First-principles data

Within PBEsol+D3(BJ), a (100)-oriented Ca₃N₂ surface (C2/m) (slab thickness = 12.1 Å) is found to have an ionization potential of 1.65 eV.
a (110)-oriented Ag₃La₅ surface (P4/mmm) (slab thickness = 10.6 Å) was studied in vdW-DF2 (remark: doubtful: it includes the strain energy of another functional's geometry), where its surface energy equals 0.79 J/m2.
a (100)-oriented RuTiO₃ surface (P2₁/m) (slab thickness = 10.4 Å) was studied in HSE06, where its mean distance to the nearest neighbour equals 1.963 Å, its distance between the film's outermost nuclei equals 10.20 Å and its shortest distance between two atoms equals 1.855 Å.
Within PBEsol, a neutral O interstitial in Zr4N3 (I4/mmm) (35-atom cell) is found to have a density of states within about 0.4 eV of the Fermi level of 0.419 states/eV per atom.
Co₅Hf₄Y (P4/mmm) was studied in PBEsol, where its volume equals 15.6 Å³/atom.
Within LDA, Y₅TeSe₅ (C2/m) is found to have a density of states within about 0.4 eV of the Fermi level of 0.366 states/eV per atom.
A phosphorus substitutional on sulfur in a sheet of ZrS₂ (substitution level 1/24) was studied in r²SCAN, where its lattice constant a equals 3.684 Å, its height between the outermost atoms equals 2.961 Å, its mean distance from the doped site to its 3 nearest neighbours equals 2.572 Å and its change in area per atom equals -0.447 %.
The (001) surface of NbIr2 (I41/amd) (18.0 Å film) was studied in v2-sregTM, where its density of states within about 0.2 eV of the Fermi level equals 0.619 states/eV per atom.
Within PET-MAD-S 1.6 (machine-learned potential), a strontium substitutional on rhodium in Rh₃Ti (Pm-3m) (substitution level 1/24) is found to have a substitution energy of 3.33 eV.
Within SevenNet-l3i5 (machine-learned potential), a (010)-oriented Au₂Ag₂AsF surface (Fdd2) (slab thickness = 3.6 Å) is found to have a surface energy of 0.43 J/m2.
Within MACE-MPA-0 (machine-learned potential), Ca2V2O7 (C2/m) is found to have a volume of 15.5 Å³/atom.
The (010) surface of RbCl2F (Cm) (9.2 Å film) was studied in HISS, where its theoretical band gap equals 5.13 eV.